| Compound | Space group | System | Functional | Remark | Result |
|---|---|---|---|---|---|
| Ca2Au2PSb | P3m1 | neutral P vacancy, 24-atom cell | hybrid DFT (HSE06) | doubtful | density of states within about 0.4 eV of the Fermi level 0.128 states/eV per atom |
| Ti3InAl2 | P4/mmm | V substituting for Ti (next to 8 Al and 4 Ti), 1 in 12 | TM | - | density of states within about 0.4 eV of the Fermi level 0.822 states/eV per atom |
| TaHfS2Se2 | P-3m1 | Cl_Se, substituted fraction x = 1/8 | rev-vdW-DF2 | - | density of states within about 0.4 eV of the Fermi level 0.329 states/eV per atom |
| Al4GaFe7 | P-3m1 | - | hybrid DFT (HSE06) | - | density of states within about 0.4 eV of the Fermi level 0.309 states/eV per atom; spin polarisation near the Fermi level -40.49 %; largest spin moment on one atom 2.879 μB |